(1 0 0) La2PS surface in P4/mmm, terminated by half a layer of LaP, with LaS beneath | r2SCAN+rVV10 | perpendicular relaxation of the outermost lanthanum atoms away from the slab's central plane -0.24 Å | perpendicular relaxation of the outermost phosphorus atoms away from the slab's central plane -0.07 Å
PNF2 in Cmc21, (110) surface, ending in F over F and P | r2SCAN+rVV10 | perpendicular relaxation of the outermost fluorine atoms away from the slab's central plane 0.03 Å
(0 1 2) Ti3W surface in P21/m, Ti3W-terminated, with Ti3W beneath | r2SCAN meta-GGA | perpendicular relaxation of the outermost tungsten atoms away from the slab's central plane -0.13 Å
(0 1 0) La2MoN4 surface in P21/c, N-terminated, with La and LaN2 beneath | r2SCAN meta-GGA | perpendicular relaxation of the outermost nitrogen atoms away from the slab's central plane -0.26 Å
Zr2WSi2 in P4/mbm, (201) surface, ending in Si over Zr | r2SCAN meta-GGA | perpendicular relaxation of the outermost silicon atoms away from the slab's central plane 0.04 Å
(1 1 0) A15 Nb3Ir surface, terminated by half a layer of Nb, with Nb and Ir beneath | r2SCAN meta-GGA | perpendicular relaxation of the outermost niobium atoms away from the slab's central plane -0.25 Å
(10-10) Sc6FeSb2 surface in P-62m, Sc-terminated, with Sb beneath | r2SCAN meta-GGA | perpendicular relaxation of the outermost scandium atoms away from the slab's central plane -0.23 Å
(1 1 0) rock-salt zirconium carbide surface in Fm-3m, terminated by half a layer of ZrC, with ZrC beneath | r2SCAN meta-GGA | perpendicular relaxation of the outermost carbon atoms away from the slab's central plane -0.19 Å | perpendicular relaxation of the outermost zirconium atoms away from the slab's central plane -0.20 Å
(2 0 -1) Sr2Ca3Ag2 surface in C2/m, Sr-terminated, with Ca beneath | r2SCAN meta-GGA | perpendicular relaxation of the outermost strontium atoms away from the slab's central plane -0.23 Å
(1 0 3) CoNi5 surface in P4/mmm, CoNi5-terminated, with CoNi5 beneath | r2SCAN meta-GGA | perpendicular relaxation of the outermost nickel atoms away from the slab's central plane -0.02 Å | perpendicular relaxation of the outermost cobalt atoms away from the slab's central plane -0.07 Å
(1 0 0) Y4IrTe2Se surface in P2/m, terminated by half a layer of TeSe, with Y beneath | r2SCAN+rVV10 | perpendicular relaxation of the outermost tellurium atoms away from the slab's central plane 0.00 Å | perpendicular relaxation of the outermost selenium atoms away from the slab's central plane -0.11 Å
Li3Al2 in R-3m, (0001) surface, ending in half a plane of Li over Li and Al | r2SCAN meta-GGA | perpendicular relaxation of the outermost lithium atoms away from the slab's central plane -0.24 Å